rev-vdW-DF2 gives S6NH3 in P1 a volume per atom of 17.8 Å3/atom. r²SCAN predicts that Mg2RaAs2 in P-3m1 has a net magnetic moment μ of 0.00 Bohr magnetons per atom. r²SCAN gives D022 Pt3V (001) an electron work function of 4.87 eV. r²SCAN+rVV10 gives BaCsAs2P5 in P2_1/m a volume per atom of 31.4 Å3/atom. r²SCAN predicts that SrBeGe in P-6m2 has a net magnetic moment μ of 0.00 Bohr magnetons per atom. r²SCAN+U gives TiFe3O6 in P1 a volume per atom of 10.6 Å3/atom. GGA-PBE predicts that AgF4 in I41md has a formation energy from the elements of -0.76 eV/atom. r²SCAN+U gives U2Fe3Rb2O10 in P1 a density of 6.36 g/cm3 and a ΔE vs. competing phases of 106 meV per atom. GGA-PBE gives RbPN2 in R-3m an elastic shear modulus of 87 GPa and an elastic modulus (E) of 215 GPa. PBE+U predicts that SnMnF4 in I4_1md has a density of 4.15 g/cm3. r²SCAN gives La3BiO6 in P3m1 a net magnetic moment μ of 0.00 Bohr magnetons per atom. r²SCAN+U+rVV10 predicts that FeMoCl6 in R3 has a density of 3.19 g/cm3. vdW-DF-cx gives rock-salt copper(I) iodide a density of 7.07 g/cm3 and a ΔE vs. competing phases of 189 meV per atom. Experiment gives CuI (F-43m) a density of 5.63 g/cm³ (298 K). r²SCAN gives Mn5CoGa2 in Pmm2 a volume per atom of 13.8 Å3/atom. r²SCAN+U gives MoFe5Li4O10 in C2 a net magnetic moment μ of 0.60 Bohr magnetons per atom. HSE06+D3 gives TcVF6 in R-3 a maximum local moment m_max of 2.19 μ_B and a saturation magnetisation μ_0M_s of 0.00 T. GGA-PBE predicts that MoGd2O5 in C2/m has a formation energy from the elements of -2.92 eV/atom. r²SCAN gives chromium monosilicide in P2_13 an elastic shear modulus of 106 GPa and an elastic modulus (E) of 259 GPa. Measurements on CrSi (P213) find a Young's modulus of 269.78 GPa. r²SCAN predicts that AlPt3KO8 in R-3m has a formation energy from the elements of -1.32 eV/atom. r²SCAN+rVV10 predicts that W2Rb3Br9 in R3m has a volume per atom of 30.7 Å3/atom. r²SCAN+rVV10 predicts that Ti2Br3F3 in Amm2 has a density of 3.61 g/cm3, a ΔE vs. competing phases of 44 meV per atom and a cohesive energy (E_coh) of 4.63 eV/atom. r²SCAN+U predicts that CoO2 in I41/amd has a theoretical E_gap of 1.38 eV. GGA-PBE gives PdCrAs in P-62m a volume per atom of 15.7 Å3/atom. HSEsol gives PdCs2I3Cl3 in R3m a theoretical E_g (direct) of 1.40 eV, a density of 4.45 g/cm3 and a ΔE vs. competing phases of 61 meV per atom.